First-principles data

We ran RPBE on the (010) surface of ZrTiSi4 [Amm2] (film 9.0 angstroms in thickness) and found that its work function is 4.24 eV.
When a (101) surface slab of CoSn2 (cobalt distannide) (thickness t ≈ 8 Å) is calculated with DFT-LDA, the work function is 4.61 eV.
When an ultrathin sheet of VTeSe [P3m1] (thickness of 2 layers) is calculated with PBE+D3(BJ) (remark: doubtful), the work function is 5.00 eV.
When the (001) surface of RuCo6 [C2/m] (film 11.0 angstroms in thickness) is calculated with DFT (PBEsol), the work function is 4.27 eV.
We ran DFT (PBE) on a sheet of HfSeTe and found that its work function is 4.74 eV.
We ran DFT (PBE) on the (100) surface of LaMnFeGe2 [I-4m2] (film 4.1 angstroms in thickness) and found that its work function is 3.73 eV.
As measured, Sb (R-3m) has a work function of 4.56 eV (approximate, photoelectric threshold). When the (0001) surface of rhombohedral Sb [R-3m] (7.4 Å film) is calculated with DFT (PBEsol), the work function is 4.37 eV.
We ran PBE+rVV10L on an ultrathin sheet of Pt3Se4Te2 [P3m1] (1-layer slab) (remark: doubtful) and found that its work function is 4.75 eV.
We ran DFT (PBE) on the (10-10) surface of ZrAlN2 [P-3m1] (film 5.2 angstroms in thickness) and found that its work function is 3.98 eV.
When the (001) surface of WMo2 [Cmcm] (film 11.1 angstroms in thickness) is calculated with DFT-LDA, the work function is 4.50 eV.
We ran DFT (PBEsol) on the (010) surface of B33 ZrNi [Cmcm] (film 9.9 angstroms in thickness) and found that its work function is 3.66 eV.
Experimentally, Pd (Fm-3m) has a work function of 5 eV (photoelectric). We ran DFT (PBEsol) on the (0001) surface of dhcp palladium [P63/mmc] (film 15.8 angstroms in thickness) and found that its work function is 5.39 eV.
When B_{P} in a sheet of Ti2Te2P (doped with 14.3% boron) is calculated with DFT-LDA, the work function is 5.23 eV.
We ran DFT (PBE) on the (010) surface of MnPd4Zn [P21/m] (film 6.2 angstroms in thickness) (remark: not the ground state) and found that its work function is 4.65 eV.
When the (11-20) surface of TiNiSi4 [R-3m] (film 5.5 angstroms in thickness) is calculated with DFT (PBE), the work function is 4.63 eV.
When the (110) surface of Heusler Ni2MnSn [Fm-3m] (film 4.2 angstroms in thickness) is calculated with DFT (PBEsol), the work function is 4.47 eV.
We ran r2SCAN meta-GGA on the (110) surface of ZrTi3VN5 [I4mm] (film 6.5 angstroms in thickness) (remark: doubtful) and found that its work function is 2.85 eV.
We ran DFT (PBEsol) on the (10-10) surface of GaAl [R-3m] (film 10.0 angstroms in thickness) and found that its work function is 4.16 eV.
We ran DFT-LDA on a (100) surface slab of Ta3B2 (around 9 angstroms thick, outermost tantalum swapped out for molybdenum) and found that its work function is 4.37 eV.
Experiment gives Co (fcc, Fm-3m) a work function of 5 eV. We ran DFT (PBE) on the (110) surface of Co [Fm-3m] (8.7 Å film) and found that its work function is 4.45 eV.
When the (001) surface of BaSi [Cmcm] (10.2 Å film) is calculated with DFT (PBEsol), the work function is 2.58 eV.
We ran DFT (PBE) on the (100) surface of NbGeSb [P4/nmm] (3.7 Å film) and found that its work function is 4.22 eV.
When the (100) surface of TaSiAs [P4/nmm] (3.5 Å film) is calculated with DFT (PBEsol), the work function is 4.85 eV.
We ran revPBE on the (110) surface of Ti2AgIn [P4mm] (film 7.0 angstroms in thickness) and found that its work function is 3.76 eV.